* Ta(NMe2)5 adsorbed on bare monoclinic HfO2(001), coverage 0.95 × 10¹⁴ cm⁻², molecular state: r2SCAN+rVV10 (remark: not checked against measurements; partly dissociated, with a bond stretched by over 18%; the clean slab may have lower forms; at best metastable, as a reacted form is lower in r2SCAN+rVV10) ΔE_ads (negative means binding) -2.67 eV
* Al(CH3CH(CH2)CH3)2(acac) adsorbed on Al/Cu-terminated θ-CuAl2(101), acac: acetylacetonate: r2SCAN+rVV10//rev-vdW-DF2 (remark: the same calculation in rev-vdW-DF2 missed its lab check) binding energy to the surface (negative if bound) -1.32 eV, formation energy taking Al(s), CH4(g), H2O(g) and H2(g) as the reference states 8.45 eV